[r2SCAN+rVV10] CrTiTe4 [C2/m, monoclinic]: bulk elastic modulus = 34 GPa